chalcopyrite ZnGeP2 [I-42d], +1.2% biaxial strain in the (001) plane
functional: DFT-r2SCAN
ΔE vs. the undeformed cell: 2.391 meV atom⁻¹
mean in-plane stress σ∥ (positive = tensile): 1.625 GPa

Mg3BN3 [P4/mmm, #123], -1% biaxial strain in the (001) plane
functional: DFT-PBEsol
lowest zone-center optical phonon frequency (negative if imaginary): 144.7 cm-1
directionally averaged lattice thermal conductivity κL at 300 K: 18.87 W/(m·K)
phonon thermal conductivity perpendicular to the c-axis at 300 K: 22.09 W/(m·K)
isotopically pure lattice thermal conductivity κ_pure at 300 K, averaged over x, y and z: 19.50 W/(m·K)